V_O with added N near the a-Al2O3/a-InGaZnO4 interface, 0.7 Å into the amorphous InGaZnO4 from interface 2; DFT-r2SCAN (remark: one site in one model; one charge is only metastable; the glass itself may hold the carrier; the same calculation in HSE06 missed its lab check); 0/-1 trap level above the valence band edge of amorphous InGaZnO4: 1.52 eV
W_Ga + H near the interface of amorphous SiO2 on amorphous InGaZnO4, 2.7 Å into the amorphous InGaZnO4 from interface 1; TASK (remark: one site in one model; a metastable level in HSE06; the glass itself may hold the carrier; includes a wider rearrangement of the stack; the same calculation in HSE06 missed its lab check); +2/+1 trap level above the valence band edge of amorphous InGaZnO4: 1.88 eV